acid hydrolysis of the Si–N bond in the silicon nitride cluster model Si(NH₂)(OH)₂-NH₂ by H₃O⁺ in aqueous solution, 3 added explicit waters, c(etchant) = 1 mol/L, along the associative path / DLPNO-CCSD(T)/CBS//B3LYP-D4 plus ωB97M-V/SMD solvation (remark: this method missed its lab check) / G(reactant complex) − G(separated reactants) at 25 °C: -18.8 kJ mol⁻¹ / activation free energy from the separated reactants to the first transition state (Si–O bond formation) at 25 °C: 2.0 kJ mol⁻¹ / ΔG(INT1, adduct) at 25 °C relative to separated reactants: -19.9 kJ mol⁻¹ / ΔG(separated reactants → adduct Int2) at 25 °C: -0.2 kJ mol⁻¹ / ΔG(INT3, adduct) vs. separated reactants at 25 °C: -76.2 kJ mol⁻¹ / free energy of the Si–N bond-breaking transition state TS4 relative to the isolated reactants at 25 °C: -43.3 kJ mol⁻¹
Si–Si bond hydrolysis by liquid water at the (100)-like SiF₂-Si edge site of the H-terminated Si10 cage cluster, +3 explicit H2O, pure H2O, associative / ωB97M-V/C-PCM//B3LYP-D4 (remark: this method missed its lab check) / G(reactant complex) − G(separated reactants) at 25 °C: 30.1 kJ mol⁻¹ / Gibbs energy of activation for TS1 measured from the separated reactants (Si-O formation and H transfer, 25 °C): 54.3 kJ mol⁻¹ / ΔG(INT1, adduct) at 25 °C relative to separated reactants: 41.3 kJ mol⁻¹ / G_rel of the second TS (Si–Si bond rupture, 25 °C, zero at the isolated reactants): 70.5 kJ mol⁻¹ / Gibbs free energy of the second intermediate (bond cleaved, new group on the central atom) relative to the separated reactants at 25 °C: 60.8 kJ mol⁻¹ / G(TS3, 2 H transfers) − ΣG(isolated reactants) at 25 °C: 65.3 kJ mol⁻¹
aqueous cleavage of the Si-H bond of Si(OSiH3)3-H (a cluster model of silicon's native oxide) by HF with H3O⁺, 3 more waters included explicitly, 1 mol dm⁻³ etchant with its components already associated, proceeds associatively / ωB97M-V/SMD//B3LYP-D4 (remark: this method missed its lab check) / G(reactant complex) − G(separated reactants) at 25 °C: 41.8 kJ mol⁻¹ / free energy of TS1 with respect to the isolated reactants at 25 °C (Si–F formation with 2 H transfers): 74.1 kJ mol⁻¹ / ΔG(INT) vs. separated reactants (adduct, 25 °C): 65.7 kJ mol⁻¹ / relative Gibbs energy of TS2 (Si-H cleavage and H transfer, 25 °C, separated reactants = 0): 97.3 kJ mol⁻¹ / product-complex free energy at 25 °C, referenced to the free reactants: -73.6 kJ mol⁻¹
the aqueous cleavage of the Ge-Si bond of GeF3-SiH3 (a cluster model of SiGe) by F⁻, 3 further explicit waters, etchant at 1 mol/L, associative path / ωB97M-V/SMD//B3LYP-D4 (remark: this method missed its lab check) / G(reactant complex) − G(separated reactants) at 25 °C: 41.1 kJ mol⁻¹ / ΔG(INT1, adduct) at 25 °C relative to separated reactants: -15.8 kJ mol⁻¹ / free energy of the second transition state (formation of the Ge–O bond) relative to the isolated reactants at 25 °C: -5.6 kJ mol⁻¹ / ΔG(separated reactants → adduct Int2) at 25 °C: -5.7 kJ mol⁻¹ / free-energy change from the separated reactants to the third transition state at 25 °C (breaking of the Ge-Si bond and transfer of 2 H): 144.2 kJ mol⁻¹ / product-complex free energy at 25 °C, referenced to the free reactants: -38.9 kJ mol⁻¹
aqueous cleavage of the Si-O bond of Si-OH at a corner of the cage Si4O6, whose other corners bear H (a cluster model of SiO2) by HF with H3O⁺, 3 more waters included explicitly, 1 mol dm⁻³ etchant with its components already associated, proceeds associatively / ωB97M-V/C-PCM//B3LYP-D4 (remark: this method missed its lab check) / G(reactant complex) − G(separated reactants) at 25 °C: 43.2 kJ mol⁻¹ / activation free energy from the separated reactants to the first transition state (Si–F bond formation) at 25 °C: 67.0 kJ mol⁻¹ / ΔG(INT1, adduct) at 25 °C relative to separated reactants: 59.2 kJ mol⁻¹ / ΔG(separated reactants → adduct Int2) at 25 °C: 34.6 kJ mol⁻¹ / relative Gibbs energy of TS3 (Si-O scission, 25 °C, separated reactants = 0): 30.9 kJ mol⁻¹ / product-complex free energy at 25 °C, referenced to the free reactants: 21.8 kJ mol⁻¹
H₃PO₄-promoted aqueous hydrolysis of the Si-Si bond of Si(SiH₃)(OH)₂-SiH₃ (Si cluster model), microsolvated by 3 additional H2O, c(etchant) = 1 mol/L, direct path without an adduct / ωB97M-V/C-PCM//B3LYP-D4 (remark: this method missed its lab check) / G(reactant complex) − G(separated reactants) at 25 °C: 14.5 kJ mol⁻¹ / relative Gibbs free energy of transition state 1 at 25 °C (Si–O bond making, Si–Si bond breaking and H transfer, separated reactants = 0): 97.1 kJ mol⁻¹ / ΔG of the intermediate vs. separated reactants (bond broken, new group bound to the center, 25 °C): 89.3 kJ mol⁻¹ / relative Gibbs energy of TS2 (3 H transfers, 25 °C, separated reactants = 0): 100.7 kJ mol⁻¹ / product-complex free energy at 25 °C, referenced to the free reactants: -102.1 kJ mol⁻¹
the aqueous cleavage of the Ge-Ge bond of Ge(GeH3)F2-GeH3 (a cluster model of germanium) by OH⁻, 3 further explicit waters, etchant at 1 mol/L, associative path / ωB97M-V/SMD//B3LYP-D4 (remark: this method missed its lab check) / G(reactant complex) − G(separated reactants) at 25 °C: 35.8 kJ mol⁻¹ / ΔG(INT1, adduct) at 25 °C relative to separated reactants: -41.9 kJ mol⁻¹ / Gibbs free energy of the second intermediate (bond cleaved, new group on the central atom) relative to the separated reactants at 25 °C: 47.1 kJ mol⁻¹ / TS3 free energy referenced to the free reactants (H transfer, 25 °C): 64.1 kJ mol⁻¹ / product-complex free energy at 25 °C, referenced to the free reactants: -56.4 kJ mol⁻¹
the aqueous cleavage of the Si-O bond of Si(CH3)3-OSiH3 (a cluster model of a low-k organosilicate) by water, 3 further explicit waters, in pure water, direct path with no adduct / ωB97M-V/C-PCM//B3LYP-D4 (remark: this method missed its lab check) / G(reactant complex) − G(separated reactants) at 25 °C: 26.4 kJ mol⁻¹ / Gibbs energy of activation Δ‡G at 25 °C referenced to the separated reactants (Si–O bond making and breaking, 4 hydrogen transfers): 162.3 kJ mol⁻¹ / product-complex free energy at 25 °C, referenced to the free reactants: 33.3 kJ mol⁻¹
aqueous cleavage of the Si-N bond of Si(OSi(OH)3)(OH)2-NHSiH3 (a cluster model of nitride with silica on it) by OH⁻, 3 added explicit waters, c(etchant) = 1 mol/L, along the associative path / r2SCAN-D4/SMD//B3LYP-D4 (remark: this method missed its lab check) / G(reactant complex) − G(separated reactants) at 25 °C: -35.6 kJ mol⁻¹ / Gibbs energy of activation for TS1 measured from the separated reactants (Si-O formation and H transfer, 25 °C): 12.3 kJ mol⁻¹ / ΔG(INT1, adduct) at 25 °C relative to separated reactants: -1.3 kJ mol⁻¹ / Gibbs free energy of the second transition state (H transfer) relative to the separated reactants at 25 °C: 16.2 kJ mol⁻¹ / ΔG(separated reactants → adduct Int2) at 25 °C: -5.5 kJ mol⁻¹ / product-complex free energy at 25 °C, referenced to the free reactants: -62.2 kJ mol⁻¹
the aqueous oxidation of the Si-P bond of SiH2(OH)-PH2 (a cluster model of phosphorus-doped silicon) by HO2⁻, 3 further explicit waters, etchant at 1 mol/L, multistep oxidation / PBE0-D3(BJ)/SMD//B3LYP-D4 (remark: this method missed its lab check) / G(reactant complex) − G(separated reactants) at 25 °C: -18.6 kJ mol⁻¹ / activation free energy from the separated reactants to the first transition state (Si–O bond formation) at 25 °C: 23.2 kJ mol⁻¹ / ΔG(INT) vs. separated reactants (adduct, 25 °C): -2.2 kJ mol⁻¹ / ΔG(TS2) vs. separated reactants (P–O forming, Si–P and O–O breaking, H transfer, 25 °C): 20.4 kJ mol⁻¹ / product-complex free energy at 25 °C, referenced to the free reactants: -402.2 kJ mol⁻¹
the aqueous oxidation of the Si-H bond of SiH(GeH3)2-H (a cluster model of SiGe) by H2O2, 3 further explicit waters, etchant at 1 mol/L, multistep oxidation / r2SCAN-D4/SMD//B3LYP-D4 (remark: this method missed its lab check) / G(reactant complex) − G(separated reactants) at 25 °C: 27.4 kJ mol⁻¹ / ΔG(INT) vs. separated reactants (adduct, 25 °C): 88.8 kJ mol⁻¹ / G(TS2) − G(separated reactants) at 25 °C (TS2: H–O formation, Si–H and O–O cleavage): 100.6 kJ mol⁻¹ / product-complex free energy at 25 °C, referenced to the free reactants: -390.6 kJ mol⁻¹
wet chemical oxidation of the In-Sb bond in InSb (cluster model In(OH)₂(H₂O)-SbH₂) by aqueous H₂O₂, microsolvated by 3 additional H2O, c(etchant) = 1 mol/L, oxidation in multiple steps / LC-ωPBE-D3(BJ)/SMD//B3LYP-D4 (remark: this method missed its lab check; includes the metal's uptake of water; the metal may hold too few waters) / G(reactant complex) − G(separated reactants) at 25 °C: -4.0 kJ mol⁻¹ / free energy of TS1 with respect to the isolated reactants at 25 °C (In–O formation with 2 H transfers): 21.6 kJ mol⁻¹ / relative Gibbs energy ΔG of the intermediate (bond uncleaved, incoming non-water group bound to the metal, 25 °C, separated reactants as zero): -1.7 kJ mol⁻¹ / ΔG(TS2) vs. separated reactants (Sb–O forming, In–Sb and O–O breaking, H transfer, 25 °C): 139.9 kJ mol⁻¹ / product-complex free energy at 25 °C, referenced to the free reactants: -295.9 kJ mol⁻¹
Si(NHSiH₃)₂(NH₂)-NH₂ + HF reaction in water (Si–N bond breaking, silicon nitride cluster model), 3 added explicit waters, c(etchant) = 1 mol/L, along the associative path / DLPNO-CCSD(T)/CBS//B3LYP-D4 plus ωB97M-V/SMD solvation (remark: this method missed its lab check) / G(reactant complex) − G(separated reactants) at 25 °C: 6.2 kJ mol⁻¹ / activation free energy from the separated reactants to the first transition state (Si–F bond formation) at 25 °C: 19.5 kJ mol⁻¹ / ΔG(INT1, adduct) at 25 °C relative to separated reactants: -44.3 kJ mol⁻¹ / ΔG(separated reactants → adduct Int2) at 25 °C: -44.1 kJ mol⁻¹ / Gibbs free energy of TS2 (Si–N bond cleavage) relative to the separated reactants at 25 °C: -23.4 kJ mol⁻¹ / product-complex free energy at 25 °C, referenced to the free reactants: -89.2 kJ mol⁻¹
scission by HF(aq) with HCl(aq) of the Si–N bond in the Si(OH)₃-N(SiH₃)₂ cluster model of SiN_x, 3 more waters included explicitly, 1 mol dm⁻³ etchant with its components already associated, proceeds associatively / ωB97M-V/C-PCM//B3LYP-D4 (remark: this method missed its lab check) / G(reactant complex) − G(separated reactants) at 25 °C: 16.1 kJ mol⁻¹ / Gibbs energy of activation for TS1 measured from the separated reactants (Si-F formation and H transfer, 25 °C): 46.3 kJ mol⁻¹ / ΔG(INT) vs. separated reactants (adduct, 25 °C): -3.7 kJ mol⁻¹ / Gibbs free energy of TS2 (Si–N bond cleavage) relative to the separated reactants at 25 °C: 2.1 kJ mol⁻¹ / product-complex free energy at 25 °C, referenced to the free reactants: -51.5 kJ mol⁻¹
oxidation of the Si-Si linkage in Si(SiH₃)F₂-SiH₃ (a molecular model of silicon) in aqueous media with Cl₂ as the oxidant, microsolvated by 3 additional H2O, c(etchant) = 1 mol/L, oxidation in multiple steps / LC-ωPBE-D3(BJ)/SMD//B3LYP-D4 (remark: this method missed its lab check) / G(reactant complex) − G(separated reactants) at 25 °C: 27.5 kJ mol⁻¹ / Gibbs energy of activation for TS1 measured from the separated reactants (Si-O formation and H transfer, 25 °C): 57.2 kJ mol⁻¹ / ΔG(INT) vs. separated reactants (adduct, 25 °C): 32.4 kJ mol⁻¹ / relative Gibbs energy of TS2 at 25 °C (forming Si–Cl, breaking Si–Si and Cl–Cl, separated reactants = 0): 64.8 kJ mol⁻¹ / product-complex free energy at 25 °C, referenced to the free reactants: -400.1 kJ mol⁻¹
the aqueous cleavage of the Si-N bond of Si(NHSiH3)2(NH2)-NHSiH3 (a cluster model of silicon nitride) by HF with H3O⁺, 3 further explicit waters, etchant at 1 mol/L, its parts already together, associative path / r2SCAN-D4/SMD//B3LYP-D4 (remark: this method missed its lab check) / G(reactant complex) − G(separated reactants) at 25 °C: -24.5 kJ mol⁻¹ / free energy of TS1 with respect to the isolated reactants at 25 °C (Si–F formation with 3 H transfers): -5.1 kJ mol⁻¹ / ΔG(INT1, adduct) at 25 °C relative to separated reactants: -55.9 kJ mol⁻¹ / ΔG(separated reactants → adduct Int2) at 25 °C: -72.5 kJ mol⁻¹ / relative Gibbs energy of TS3 (Si-N scission, 25 °C, separated reactants = 0): -39.5 kJ mol⁻¹ / product-complex free energy at 25 °C, referenced to the free reactants: -104.7 kJ mol⁻¹
cleavage of the Si–O bond in SiF₃-OH by aqueous H₃PO₄, 3 added explicit waters, c(etchant) = 1 mol/L, along the associative path / PBE0-D3(BJ)/SMD//B3LYP-D4 (remark: this method missed its lab check) / G(reactant complex) − G(separated reactants) at 25 °C: 10.2 kJ mol⁻¹ / ΔG(INT1, adduct) at 25 °C relative to separated reactants: 8.4 kJ mol⁻¹ / free energy of the second transition state (formation of the Si–O bond) relative to the isolated reactants at 25 °C: 33.5 kJ mol⁻¹ / ΔG(separated reactants → adduct Int2) at 25 °C: 23.0 kJ mol⁻¹ / ΔG(INT3, adduct) vs. separated reactants at 25 °C: 16.2 kJ mol⁻¹ / free energy of the Si–O bond-breaking transition state TS4 relative to the isolated reactants at 25 °C: 39.2 kJ mol⁻¹
aqueous-phase Si–O bond scission by HF + H₃O⁺ in the SiO₂ model cluster Si(OH)₃-OSi(OH)₃, 3 more waters included explicitly, 1 mol dm⁻³ etchant with its components already associated, proceeds associatively / r2SCAN-D4/SMD//B3LYP-D4 (remark: this method missed its lab check) / G(reactant complex) − G(separated reactants) at 25 °C: 10.4 kJ mol⁻¹ / free energy of TS1 with respect to the isolated reactants at 25 °C (Si–F formation with 2 H transfers): 52.3 kJ mol⁻¹ / ΔG(INT1, adduct) at 25 °C relative to separated reactants: 12.1 kJ mol⁻¹ / relative Gibbs energy of TS2 (2 H transfers, 25 °C, separated reactants = 0): 29.5 kJ mol⁻¹ / ΔG(separated reactants → adduct Int2) at 25 °C: 22.1 kJ mol⁻¹ / TS3 free energy referenced to the free reactants (H transfer, 25 °C): 29.8 kJ mol⁻¹
Si(NH₂)(OH)₂-NHSiH₃ + HF reaction in water (Si–N bond breaking, silicon nitride cluster model), 3 added explicit waters, c(etchant) = 1 mol/L, along the associative path / DLPNO-CCSD(T)/CBS//B3LYP-D4 plus ωB97M-V/SMD solvation (remark: this method missed its lab check) / G(reactant complex) − G(separated reactants) at 25 °C: 4.7 kJ mol⁻¹ / activation free energy from the separated reactants to the first transition state (Si–F bond formation) at 25 °C: 23.2 kJ mol⁻¹ / ΔG(INT1, adduct) at 25 °C relative to separated reactants: -48.3 kJ mol⁻¹ / ΔG(separated reactants → adduct Int2) at 25 °C: 18.3 kJ mol⁻¹ / ΔG(INT3, adduct) vs. separated reactants at 25 °C: -8.0 kJ mol⁻¹ / free energy of the Si–N bond-breaking transition state TS4 relative to the isolated reactants at 25 °C: 1.0 kJ mol⁻¹
Si–Si backbond cleavage by aqueous OH⁻ at SiH-Si in the H-terminated Si9 dimer cluster model of Si(100), 3 added explicit waters, c(etchant) = 1 mol/L, along the associative path / ωB97M-V/SMD//B3LYP-D4 (remark: this method missed its lab check) / G(reactant complex) − G(separated reactants) at 25 °C: 31.3 kJ mol⁻¹ / activation free energy from the separated reactants to the first transition state (Si–O bond formation) at 25 °C: 49.3 kJ mol⁻¹ / ΔG(INT1, adduct) at 25 °C relative to separated reactants: 30.0 kJ mol⁻¹ / G_rel of the second TS (Si–Si bond rupture, 25 °C, zero at the isolated reactants): 46.4 kJ mol⁻¹ / Gibbs free energy of the second intermediate (bond cleaved, new group on the central atom) relative to the separated reactants at 25 °C: 26.7 kJ mol⁻¹ / TS3 free energy referenced to the free reactants (H transfer, 25 °C): 34.9 kJ mol⁻¹
water attack on cluster-modeled SiO₂ (Si(OSiH₃)(OH)F-OSiH₃) with Si-O bond rupture in aqueous solution, +3 explicit H2O, pure H2O, associative / ωB97M-V/SMD//B3LYP-D4 (remark: this method missed its lab check) / G(reactant complex) − G(separated reactants) at 25 °C: 11.5 kJ mol⁻¹ / activation free energy from the separated reactants to the first transition state (Si–O bond formation) at 25 °C: 35.2 kJ mol⁻¹ / ΔG(INT1, adduct) at 25 °C relative to separated reactants: 30.3 kJ mol⁻¹ / relative Gibbs energy of TS2 (3 H transfers, 25 °C, separated reactants = 0): 58.2 kJ mol⁻¹ / ΔG(separated reactants → adduct Int2) at 25 °C: 47.7 kJ mol⁻¹ / relative Gibbs energy of TS3 (Si-O scission, 25 °C, separated reactants = 0): 51.1 kJ mol⁻¹
aqueous cleavage of the Si-O bond of Si-OH at a corner of the cube Si8O12, whose other corners bear H (a cluster model of SiO2) by HF, 3 added explicit waters, c(etchant) = 1 mol/L, along the associative path / PBE0-D3(BJ)/SMD//B3LYP-D4 (remark: this method missed its lab check) / G(reactant complex) − G(separated reactants) at 25 °C: 18.4 kJ mol⁻¹ / ΔG(INT) vs. separated reactants (adduct, 25 °C): 20.8 kJ mol⁻¹ / Gibbs free energy of TS2 (Si–O bond cleavage) relative to the separated reactants at 25 °C: 53.0 kJ mol⁻¹ / product-complex free energy at 25 °C, referenced to the free reactants: 20.1 kJ mol⁻¹
the aqueous cleavage of the Si-F bond of Si(OH)F2-F by water (helped by HF), 3 further explicit waters, etchant at 1 mol/L, associative path / ωB97M-V/SMD//B3LYP-D4 (remark: this method missed its lab check) / G(reactant complex) − G(separated reactants) at 25 °C: 31.3 kJ mol⁻¹ / ΔG(INT1, adduct) at 25 °C relative to separated reactants: 13.0 kJ mol⁻¹ / ΔG(separated reactants → adduct Int2) at 25 °C: 14.2 kJ mol⁻¹ / free-energy change from the separated reactants to the third transition state at 25 °C (breaking of the Si-F bond and transfer of 3 H): 42.4 kJ mol⁻¹ / product-complex free energy at 25 °C, referenced to the free reactants: 23.8 kJ mol⁻¹
Si-O hydrolysis step in acidic wet etching of SiO₂ (modeled by the Si(OSiH₃)F₂-OSiH₃ cluster) with aqueous H₃O⁺, 3 added explicit waters, c(etchant) = 1 mol/L, along the associative path / LC-ωPBE-D3(BJ)/SMD//B3LYP-D4 (remark: this method missed its lab check; probably too high, as the hydronium must stay beside the bond) / G(reactant complex) − G(separated reactants) at 25 °C: 39.6 kJ mol⁻¹ / activation free energy from the separated reactants to the first transition state (Si–O bond formation) at 25 °C: 76.2 kJ mol⁻¹ / ΔG(INT1, adduct) at 25 °C relative to separated reactants: 69.8 kJ mol⁻¹ / Gibbs free energy of the second transition state (H transfer) relative to the separated reactants at 25 °C: 76.9 kJ mol⁻¹ / ΔG(separated reactants → adduct Int2) at 25 °C: 76.3 kJ mol⁻¹ / ΔG(INT3, adduct) vs. separated reactants at 25 °C: 76.1 kJ mol⁻¹
aqueous Sn–N bond cleavage by H2O in Sn(OH)₃-NHSn(OH)₃ (oxidized Sn nitride surface cluster), model with 3 extra explicit waters, bond hydrolysis in pure water / ωB97M-V/C-PCM//B3LYP-D4 (remark: this method missed its lab check; includes the metal's uptake of water; the metal may hold too few waters; forms with a further bridge, which can be much lower, were left out) / G(reactant complex) − G(separated reactants) at 25 °C: -92.9 kJ mol⁻¹ / relative Gibbs free energy of the Sn–N cleavage TS at 25 °C (separated reactants = 0): -40.3 kJ mol⁻¹ / product-complex free energy at 25 °C, referenced to the free reactants: -90.4 kJ mol⁻¹
hydrolysis of the Si–C bond in Si(CH₂SiH₃)₂(OH)-CH₂SiH₃ (a cluster model of SiC or SiCO) by water in aqueous solution, direct pathway with no adduct intermediate, in pure water, 3 extra water molecules treated explicitly / r2SCAN-D4/SMD//B3LYP-D4 (remark: this method missed its lab check) / G(reactant complex) − G(separated reactants) at 25 °C: 8.8 kJ mol⁻¹ / Gibbs energy of the transition state relative to the separated reactants (Si-O forms, Si-C breaks and H transfer, 25 °C): 170.9 kJ/mol / product-complex free energy at 25 °C, referenced to the free reactants: -78.3 kJ mol⁻¹
the aqueous oxidation of the Si-Si bond of Si(SiH3)(CH3)(OH)-SiH3 (a cluster model of silicon with carbon) by H2O2, 3 further explicit waters, etchant at 1 mol/L, multistep oxidation / ωB97M-V/C-PCM//B3LYP-D4 (remark: this method missed its lab check) / G(reactant complex) − G(separated reactants) at 25 °C: 24.2 kJ mol⁻¹ / free energy of TS1 with respect to the isolated reactants at 25 °C (Si–O formation with 2 H transfers): 113.5 kJ mol⁻¹ / ΔG(INT) vs. separated reactants (adduct, 25 °C): 105.2 kJ mol⁻¹ / Gibbs free energy of TS2 (Si–O bond formation, Si–Si and O–O bond cleavage, 2 H transfers) relative to the separated reactants at 25 °C: 122.9 kJ mol⁻¹ / product-complex free energy at 25 °C, referenced to the free reactants: -518.4 kJ mol⁻¹
the aqueous cleavage of the Si-Br bond of SiH(SiH3)2-Br (a cluster model of silicon after a halogen's etch) by acid hydrolysis with H3O⁺, 3 further explicit waters, etchant at 1 mol/L, associative path / ωB97M-V/SMD//B3LYP-D4 (remark: this method missed its lab check; probably too high, as the hydronium must stay beside the bond) / G(reactant complex) − G(separated reactants) at 25 °C: 36.2 kJ mol⁻¹ / ΔG(INT) vs. separated reactants (adduct, 25 °C): 50.6 kJ mol⁻¹ / relative Gibbs energy of TS2 (Si-Br cleavage and H transfer, 25 °C, separated reactants = 0): 57.3 kJ mol⁻¹ / product-complex free energy at 25 °C, referenced to the free reactants: 54.0 kJ mol⁻¹
the aqueous cleavage of the Si-O bond of Si(OH)2F-OSi(OH)3 (a cluster model of SiO2) by water (helped by NH4⁺), 3 further explicit waters, etchant at 1 mol/L, associative path / LC-ωPBE-D3(BJ)/SMD//B3LYP-D4 (remark: this method missed its lab check) / G(reactant complex) − G(separated reactants) at 25 °C: 10.1 kJ mol⁻¹ / activation free energy from the separated reactants to the first transition state (Si–O bond formation) at 25 °C: 46.9 kJ mol⁻¹ / ΔG(INT1, adduct) at 25 °C relative to separated reactants: 37.2 kJ mol⁻¹ / Gibbs free energy of the second transition state (H transfer) relative to the separated reactants at 25 °C: 57.4 kJ mol⁻¹ / ΔG(separated reactants → adduct Int2) at 25 °C: 50.9 kJ mol⁻¹ / TS3 free energy referenced to the free reactants (H transfer, 25 °C): 57.6 kJ mol⁻¹
oxidation of the Si-Si linkage in Si(OH)₃-SiH₃ (a molecular model of silicon) in aqueous media with Cl₂ as the oxidant, 3 extra explicit waters, c(etchant) = 1 mol/L, oxidation in one step / r2SCAN-D4/SMD//B3LYP-D4 (remark: this method missed its lab check) / G(reactant complex) − G(separated reactants) at 25 °C: 20.1 kJ mol⁻¹ / Gibbs energy of the transition state relative to the separated reactants (2 Si-Cl bonds form, Si-Si breaks and Cl-Cl breaks, 25 °C): 44.2 kJ/mol / product-complex free energy at 25 °C, referenced to the free reactants: -400.8 kJ mol⁻¹
Si-Si bond breaking by H2O with the aid of F⁻(aq) for silicon modeled as a SiH(SiH₃)₂-SiH₃ cluster, 3 added explicit waters, c(etchant) = 1 mol/L, along the associative path / ωB97M-V/SMD//B3LYP-D4 (remark: this method missed its lab check) / G(reactant complex) − G(separated reactants) at 25 °C: 29.6 kJ mol⁻¹ / free energy of TS1 with respect to the isolated reactants at 25 °C (Si–O formation with 2 H transfers): 110.5 kJ mol⁻¹ / ΔG(INT1, adduct) at 25 °C relative to separated reactants: 98.4 kJ mol⁻¹ / G_rel of the second TS (Si–Si bond rupture, 25 °C, zero at the isolated reactants): 123.0 kJ mol⁻¹ / Gibbs free energy of the second intermediate (bond cleaved, new group on the central atom) relative to the separated reactants at 25 °C: 109.1 kJ mol⁻¹ / G(TS3, 3 H transfers) − ΣG(isolated reactants) at 25 °C: 109.7 kJ mol⁻¹
the aqueous cleavage of the Si-C bond of Si(OSiH3)3-CH3 (a cluster model of a low-k organosilicate) by NH2O⁻, 3 further explicit waters, etchant at 1 mol/L, associative path / ωB97M-V/C-PCM//B3LYP-D4 (remark: this method missed its lab check) / G(reactant complex) − G(separated reactants) at 25 °C: 40.4 kJ mol⁻¹ / activation free energy from the separated reactants to the first transition state (Si–O bond formation) at 25 °C: 51.9 kJ mol⁻¹ / ΔG(INT1, adduct) at 25 °C relative to separated reactants: 16.8 kJ mol⁻¹ / free energy of the second transition state (formation of the Si–O bond) relative to the isolated reactants at 25 °C: 72.7 kJ mol⁻¹ / ΔG(separated reactants → adduct Int2) at 25 °C: 55.2 kJ mol⁻¹ / Gibbs energy of the third transition state relative to the separated reactants (Si-C breaks and H transfer, 25 °C): 122.1 kJ/mol